Calculated properties

monoclinic Sr3Ge2Se7 (space group P21/c) was studied in HSE06, where its computed minimum direct band gap equals 2.68 eV and its computed band gap including spin-orbit coupling equals 2.44 eV.
double perovskite Ba2NiOsO6 was studied in r²SCAN, where its G-modulus equals 65 GPa and its modulus of elasticity equals 169 GPa.
tetragonal NbPd6Al (space group P4/mmm) was studied in r²SCAN, where its compression modulus equals 194 GPa.
The (0001) surface of trigonal LaHfSbO6 (space group P312) (atoms: as cut, against: SiC) was studied in r²SCAN, where its ionization potential (semilocal DFT) equals 2.76 eV and its electron affinity E_ea calculated with a semilocal XC functional equals -1.39 eV.
Within the study of adsorption in HSE06 (starting from r²SCAN's structures), the (0 1 0) surface of orthorhombic ordered Mg0.25Zn0.75O (space group Pmn21) (remark: at this coverage) is found to have an E_ads(H) from HSE06 of 0.319 eV.
The (103) surface of CsCu4Se3 (space group P4/mmm) was studied in r²SCAN, where its surface energy per unit area equals 0.25 J/m^2.
Within r²SCAN, triclinic Ca16MnSi7O32 (space group P1) is found to have a G-modulus of 53 GPa and a modulus of elasticity of 137 GPa.
Within r²SCAN+rVV10, the (010) surface of TiAsTe (space group Immm) is found to have a WF of 5.00 eV.
Within r²SCAN, the (1 1 0) surface of monoclinic NaGdI4 (space group P2/c) is found to have a surface energy per unit area of 0.13 J/m^2.
Within r²SCAN, the (0 1 3) surface of orthorhombic Sc2SbS (space group Pnma) is found to have a surface energy per unit area of 0.94 J/m^2.
The (50-52) surface of rhombohedral PtBrCl (space group R-3m) was studied in r²SCAN+rVV10, where its surface energy per unit area equals 0.17 J/m^2.
A dilute solid solution of thallium in bcc W was studied in r²SCAN, where its ΔH_sol(Tl on W site) equals 3.45 eV, its solution energy of Tl on the W site at saturation equals 3.45 eV and its change in supercell volume on replacing one tungsten atom with thallium equals 4.8 Å³.
Within r²SCAN+rVV10, tetragonal K2SnTe5 (space group I4/mcm) is found to have a ΔE for the lowest-energy site swap of two unlike atoms of 1.33 eV.
The (1 1 0) surface of tetragonal MgInGaO4 (space group P4122) was studied in r²SCAN, where its surface energy per unit area equals 1.30 J/m^2.
Within r²SCAN, the (11-20) surface of Lu (space group P63/mmc) is found to have a surface energy per unit area of 1.24 J/m^2.
Within r²SCAN, Na3AlTe3 (space group P21/c) is found to have a computed band-gap energy of 2.57 eV.
Within r²SCAN, trigonal Ti5Mn7 (space group P-3m1) is found to have a ΔE for the lowest-energy site swap of two unlike atoms of -0.01 eV.
Within r²SCAN, the (021) surface of Hf5Zr3N2 (space group Ibam) (remark: on (021), O next to Hf and Zr, H to Hf) is found to have a final-state energy for H2O dissociation onto adjacent sites (r2SCAN) of -3.36 eV.
The (1 1 -1) surface of monoclinic Cd2InBi5 (space group Cm) was studied in r²SCAN+rVV10, where its surface energy per unit area equals 0.40 J/m^2.
Within HSE06, monoclinic ordered Mg0.8Zn0.2O (space group C2/m) is found to have a computed band-gap energy of 5.46 eV.
orthorhombic CaB2C6 (space group Fmm2) was studied in the study of doping limits (r²SCAN+rVV10, against HSE06's band edges), where its n-type Fermi-level pinning position below the conduction band edge equals -0.57 eV and its p-type doping limit above the VBM equals 0.50 eV.
The (0 4 1) surface of orthorhombic KDyZnSe3 (space group Cmcm) was studied in r²SCAN+rVV10, where its surface energy per unit area equals 0.50 J/m^2.
triclinic Gd2Ge2O7 (space group P1) was studied in r²SCAN (remark: the magnetic order is undecided), where its net spin moment equals 0.00 μB per atom.
cubic ordered Zr0.5Ti0.5W2 (space group F-43m) was studied in r²SCAN, where its atomic volume equals 17.9 Å3/atom.